formula & system & theory & mean bond length around Ce [angstrom] \\
\hline
Pca2₁ HfO$_{2}$ with 6.25% Ce on the cation sites & (001) film, +3% biaxial strain, one Hf$_{30}$Ce$_{2}$O$_{64}$ SQS & r²SCAN+rVV10 & 2.287 \\